CaP4O11 [P21/c, #14]
functional: r2SCAN
modulus of rigidity: 21.8 GPa
elastic modulus (E): 52.9 GPa
Poisson's ratio ν: 0.21
volumetric mass density: 2.32 g/cm3
bulk modulus under hydrostatic loading: 27.4 GPa
Ranganathan–Ostoja-Starzewski anisotropy index: 0.97

InAuPdBa [R3m, #160]
functional: r2SCAN
modulus of rigidity: 21.3 GPa
elastic modulus (E): 56.5 GPa
Poisson's ratio ν: 0.32
volumetric mass density: 8.57 g/cm3
bulk modulus under hydrostatic loading: 51.1 GPa
Ranganathan–Ostoja-Starzewski anisotropy index: 0.54

TiMoP2 [P-3m1]
functional: r2SCAN
modulus of rigidity: 121 GPa
elastic modulus (E): 297 GPa
Poisson's ratio ν: 0.22
volumetric mass density: 5.78 g/cm3
bulk modulus under hydrostatic loading: 171 GPa
Ranganathan–Ostoja-Starzewski anisotropy index: 1.2

Sc2MgGe2 [P4/mbm]
functional: r2SCAN
modulus of rigidity: 67.6 GPa
elastic modulus (E): 161 GPa
Poisson's ratio ν: 0.19
volumetric mass density: 4.47 g/cm3
bulk modulus under hydrostatic loading: 86.5 GPa
Ranganathan–Ostoja-Starzewski anisotropy index: 0.21

C6H8Cl2N4S2 [P21/c, #14]
functional: r2SCAN+rVV10
modulus of rigidity: 8.2 GPa
elastic modulus (E): 21.3 GPa
Poisson's ratio ν: 0.30
volumetric mass density: 1.80 g/cm3
bulk modulus under hydrostatic loading: 16.2 GPa
Ranganathan–Ostoja-Starzewski anisotropy index: 1.9

Sr4Ca3Rh2 [C2/m]
functional: r2SCAN
modulus of rigidity: 8.7 GPa
elastic modulus (E): 23.0 GPa
Poisson's ratio ν: 0.32
volumetric mass density: 3.42 g/cm3
bulk modulus under hydrostatic loading: 21.1 GPa
Ranganathan–Ostoja-Starzewski anisotropy index: 2.0

C3H5CuIN3S [P21/c]
functional: r2SCAN+rVV10
modulus of rigidity: 5.2 GPa
elastic modulus (E): 14.1 GPa
Poisson's ratio ν: 0.34
volumetric mass density: 2.77 g/cm3
bulk modulus under hydrostatic loading: 14.5 GPa
Ranganathan–Ostoja-Starzewski anisotropy index: 11

GaCu3Ca4 [Pmm2, #25]
functional: r2SCAN
modulus of rigidity: 17.1 GPa
elastic modulus (E): 44.7 GPa
Poisson's ratio ν: 0.31
volumetric mass density: 3.58 g/cm3
bulk modulus under hydrostatic loading: 38.3 GPa
Ranganathan–Ostoja-Starzewski anisotropy index: 1.2

TiCr2Na2S6 [C2/m, #12]
functional: r2SCAN
modulus of rigidity: 32.4 GPa
elastic modulus (E): 80.2 GPa
Poisson's ratio ν: 0.24
volumetric mass density: 3.05 g/cm3
bulk modulus under hydrostatic loading: 48.8 GPa
Ranganathan–Ostoja-Starzewski anisotropy index: 1.1

Ga2ZnAu8 [P-1, #2]
functional: r2SCAN
modulus of rigidity: 22.5 GPa
elastic modulus (E): 63.6 GPa
Poisson's ratio ν: 0.41
volumetric mass density: 15.5 g/cm3
bulk modulus under hydrostatic loading: 119 GPa
Ranganathan–Ostoja-Starzewski anisotropy index: 2.2

AlGa3Y3 [C2/m, #12]
functional: r2SCAN
modulus of rigidity: 53.9 GPa
elastic modulus (E): 131 GPa
Poisson's ratio ν: 0.21
volumetric mass density: 5.34 g/cm3
bulk modulus under hydrostatic loading: 76.4 GPa
Ranganathan–Ostoja-Starzewski anisotropy index: 0.21

MoW8Nb2 [C2/m, #12]
functional: r2SCAN
modulus of rigidity: 135 GPa
elastic modulus (E): 349 GPa
Poisson's ratio ν: 0.30
volumetric mass density: 16.3 g/cm3
bulk modulus under hydrostatic loading: 286 GPa
Ranganathan–Ostoja-Starzewski anisotropy index: 0.09

Rb2NaMnF6 [I4/mmm]
functional: r2SCAN+U
modulus of rigidity: 26.6 GPa
elastic modulus (E): 67.0 GPa
Poisson's ratio ν: 0.26
volumetric mass density: 4.01 g/cm3
bulk modulus under hydrostatic loading: 46.7 GPa
Ranganathan–Ostoja-Starzewski anisotropy index: 0.02

ScCu3S3 [R-3, #148]
functional: r2SCAN
modulus of rigidity: 43.1 GPa
elastic modulus (E): 111 GPa
Poisson's ratio ν: 0.29
volumetric mass density: 4.85 g/cm3
bulk modulus under hydrostatic loading: 89.3 GPa
Ranganathan–Ostoja-Starzewski anisotropy index: 0.20

CrKRb2F6 [Fm-3m, #225]
functional: r2SCAN+U
modulus of rigidity: 19.1 GPa
elastic modulus (E): 49.9 GPa
Poisson's ratio ν: 0.31
volumetric mass density: 3.65 g/cm3
bulk modulus under hydrostatic loading: 43.1 GPa
Ranganathan–Ostoja-Starzewski anisotropy index: 2.4

β-Mo2BaTeO9
functional: r2SCAN
modulus of rigidity: 30.0 GPa
elastic modulus (E): 76.5 GPa
Poisson's ratio ν: 0.28
volumetric mass density: 5.41 g/cm3
bulk modulus under hydrostatic loading: 55.5 GPa
Ranganathan–Ostoja-Starzewski anisotropy index: 0.23

Sc3P2Se [P63/mmc, #194]
functional: r2SCAN
modulus of rigidity: 67.8 GPa
elastic modulus (E): 165 GPa
Poisson's ratio ν: 0.22
volumetric mass density: 3.94 g/cm3
bulk modulus under hydrostatic loading: 97.8 GPa
Ranganathan–Ostoja-Starzewski anisotropy index: 0.06

Nb3Ru [P4/mmm]
functional: r2SCAN
modulus of rigidity: 84.2 GPa
elastic modulus (E): 224 GPa
Poisson's ratio ν: 0.33
volumetric mass density: 9.44 g/cm3
bulk modulus under hydrostatic loading: 215 GPa
Ranganathan–Ostoja-Starzewski anisotropy index: 0.66

AlGaBaS4 [P4/nbm, #125]
functional: r2SCAN+rVV10
modulus of rigidity: 21.2 GPa
elastic modulus (E): 53.5 GPa
Poisson's ratio ν: 0.26
volumetric mass density: 3.38 g/cm3
bulk modulus under hydrostatic loading: 36.5 GPa
Ranganathan–Ostoja-Starzewski anisotropy index: 0.56

GaYCa2O [P4/mmm, #123]
functional: r2SCAN
modulus of rigidity: 56.7 GPa
elastic modulus (E): 134 GPa
Poisson's ratio ν: 0.18
volumetric mass density: 4.01 g/cm3
bulk modulus under hydrostatic loading: 69.5 GPa
Ranganathan–Ostoja-Starzewski anisotropy index: 0.05

PdLiH [P4/mmm, #123]
functional: r2SCAN
modulus of rigidity: 41.4 GPa
elastic modulus (E): 108 GPa
Poisson's ratio ν: 0.30
volumetric mass density: 6.27 g/cm3
bulk modulus under hydrostatic loading: 77.9 GPa
Ranganathan–Ostoja-Starzewski anisotropy index: 2.2

Pd5MnS [P4/mmm, #123]
functional: r2SCAN
modulus of rigidity: 49.8 GPa
elastic modulus (E): 135 GPa
Poisson's ratio ν: 0.36
volumetric mass density: 9.68 g/cm3
bulk modulus under hydrostatic loading: 156 GPa
Ranganathan–Ostoja-Starzewski anisotropy index: 0.37

C2H4N4S [P21/c, #14]
functional: r2SCAN+rVV10
modulus of rigidity: 7.6 GPa
elastic modulus (E): 20.0 GPa
Poisson's ratio ν: 0.32
volumetric mass density: 1.79 g/cm3
bulk modulus under hydrostatic loading: 16.7 GPa
Ranganathan–Ostoja-Starzewski anisotropy index: 7.7

manganese(II) hexacyanoruthenate(II) [P-31m, #162]
functional: r2SCAN
modulus of rigidity: 29.1 GPa
elastic modulus (E): 76.7 GPa
Poisson's ratio ν: 0.32
volumetric mass density: 2.88 g/cm3
bulk modulus under hydrostatic loading: 65.7 GPa
Ranganathan–Ostoja-Starzewski anisotropy index: 1.6